First-principles data

- Sr3Ga2Sb4 in #15: r²SCAN+rVV10 root-mean-square displacement of Sr along one axis at 298 K 0.124 Å, root-mean-square displacement of Ga along one axis at 298 K 0.113 Å, root-mean-square displacement of Sb along one axis at 298 K 0.109 Å
- InPSe2S2 in #1, temperature: 300 K: r²SCAN+rVV10 intragranular κ_lat along the a axis (grain size 100 nm) 1.7 W m-1 K-1, b-axis κph within one 100 nm crystallite 1.6 W m-1 K-1, κL along c in a single 100 nm grain 2.0 W m-1 K-1
- CuRhGeS4 in #74, temperature: 600 K: r2SCAN 100 × F_cubic/F_harmonic at classical thermal displacements 21, percentage contribution of four-phonon processes to the scattering of heat-carrying phonons 12, wave-like tunneling share of κL in percent 5
- PdSnSe3 in #12, electron transport: r²SCAN with spin–orbit coupling (remark: The undoped crystal's own electrons and holes change the coefficient by 10 μV/K or more up to 10¹⁸ per cm³ at 900 K, and the second set's often at heavier doping and lower temperature too. Those values hang on the gap, and on giving electrons and holes the same relaxation time. r2SCAN usually makes a gap too narrow. HSE06 gives these bands a gap of 1.42 eV) max. power factor/τ (T = 300 K) 6.0 ×10¹⁰ W/(m K² s), max. power factor/τ (T = 600 K) 19 ×10¹⁰ W/(m K² s), max. power factor/τ (T = 900 K) 34 ×10¹⁰ W/(m K² s)